Simulation summary

Within transition-state theory on r2SCAN+rVV10, an isolated Ni adatom on Al(111) under 1.5% biaxial tensile strain (remark: not checked against measurements; the prefactor is assumed, and may be tenfold off; only a scale, as the barrier is under 3 kT) is found to have a rate per path of exchange with a surface atom (100 °C) of 2.1e+11 s⁻¹, a rate per path of exchange with a surface atom (250 °C) of 4.6e+11 s⁻¹ and a rate per path of exchange with a surface atom (400 °C) of 7.2e+11 s⁻¹.
Within transition-state theory on r2SCAN+rVV10 with PBEsol's prefactor, a single Ta adatom on the Zr(0001) surface (remark: this method missed its lab check on barriers; the slab's magnetism may be an artefact; the prefactor is assumed, and may be tenfold off) is found to have a rate per path of exchange with a surface atom (25 °C) of 0.013 s⁻¹, a rate per path of exchange with a surface atom (100 °C) of 8.3 s⁻¹, a rate per path of exchange with a surface atom (250 °C) of 13000 s⁻¹ and a rate per path of exchange with a surface atom (400 °C) of 790000 s⁻¹.
Within transition-state theory on PBEsol, an isolated W adatom on Ti(0001) under 3% biaxial tensile strain (remark: not checked against measurements; functionals disagree on its spin; the prefactor is assumed, and may be tenfold off) is found to have a rate per path of exchange with a surface atom (25 °C) of 1.5e+09 s⁻¹, a rate per path of exchange with a surface atom (100 °C) of 1e+10 s⁻¹, a rate per path of exchange with a surface atom (250 °C) of 9.5e+10 s⁻¹ and a rate per path of exchange with a surface atom (400 °C) of 3.5e+11 s⁻¹.
an isolated Cu adatom on Au(111) under 3% biaxial tensile strain was studied in transition-state theory on PBEsol with r2SCAN+rVV10's prefactor (remark: not checked against measurements; the prefactor is assumed, and may be tenfold off), where its rate per path of exchange with a surface atom (25 °C) equals 340 s⁻¹, its rate per path of exchange with a surface atom (100 °C) equals 34000 s⁻¹, its rate per path of exchange with a surface atom (250 °C) equals 6.5e+06 s⁻¹ and its rate per path of exchange with a surface atom (400 °C) equals 1.2e+08 s⁻¹.
a single Ru adatom on the Ir(100) surface was studied in transition-state theory on RPBE with r2SCAN+rVV10's prefactor (remark: the same calculation in r2SCAN+rVV10 missed its lab check on barriers; the prefactor is assumed, and may be tenfold off), where its rate per path of exchange with a surface atom (25 °C) equals 0.51 s⁻¹, its rate per path of exchange with a surface atom (100 °C) equals 190 s⁻¹, its rate per path of exchange with a surface atom (250 °C) equals 160000 s⁻¹ and its rate per path of exchange with a surface atom (400 °C) equals 6.6e+06 s⁻¹.
a single Cu adatom on the Zn(0001) surface was studied in transition-state theory on PBEsol with r2SCAN+rVV10's prefactor (remark: the same calculation in r2SCAN+rVV10 missed its lab check on barriers; the prefactor is assumed, and may be tenfold off), where its rate per path of exchange with a surface atom (25 °C) equals 120000 s⁻¹, its rate per path of exchange with a surface atom (100 °C) equals 3.6e+06 s⁻¹, its rate per path of exchange with a surface atom (250 °C) equals 1.6e+08 s⁻¹ and its rate per path of exchange with a surface atom (400 °C) equals 1.4e+09 s⁻¹.
an isolated Mn adatom on Cu(100) under 3% biaxial tensile strain was studied in transition-state theory on r2SCAN+rVV10 (remark: not checked against measurements; the prefactor is assumed, and may be tenfold off), where its rate per path of exchange with a surface atom (25 °C) equals 24 s⁻¹, its rate per path of exchange with a surface atom (100 °C) equals 4300 s⁻¹, its rate per path of exchange with a surface atom (250 °C) equals 1.5e+06 s⁻¹ and its rate per path of exchange with a surface atom (400 °C) equals 4e+07 s⁻¹.
a single Ir adatom on the Mg(0001) surface was studied in transition-state theory on r2SCAN+rVV10 (remark: this method missed its lab check on barriers; the adatom is metastable, as it's lower once it enters or rearranges the surface; the prefactor is assumed, and may be tenfold off), where its rate per path of exchange with a surface atom (25 °C) equals 1.4e+11 s⁻¹ and its rate per path of exchange with a surface atom (100 °C) equals 3.8e+11 s⁻¹.
Within transition-state theory on RPBE with r2SCAN+rVV10's prefactor, a single Bi adatom on the Mo(211) surface (remark: the same calculation in r2SCAN+rVV10 missed its lab check on barriers; the prefactor is assumed, and may be tenfold off) is found to have a rate per path of exchange with a surface atom (25 °C) of 5.9e-15 s⁻¹, a rate per path of exchange with a surface atom (100 °C) of 1.1e-09 s⁻¹, a rate per path of exchange with a surface atom (250 °C) of 0.0012 s⁻¹ and a rate per path of exchange with a surface atom (400 °C) of 2.7 s⁻¹.
Within transition-state theory on r2SCAN+rVV10, a single Al adatom on the Ag(110) surface (remark: this method missed its lab check on barriers; the prefactor is assumed, and may be tenfold off; only a scale, as the barrier is under 3 kT) is found to have a rate per path of exchange with a surface atom (400 °C) of 1.6e+11 s⁻¹.
Within transition-state theory on r2SCAN+rVV10, a single Ta adatom on Pt(100) (remark: this method missed its lab check on barriers; the adatom is metastable, as it's lower once it enters or rearranges the surface; the prefactor is assumed, and may be tenfold off; only a scale, as the barrier is under 3 kT) is found to have a rate per path of exchange with a surface atom (400 °C) of 2e+11 s⁻¹.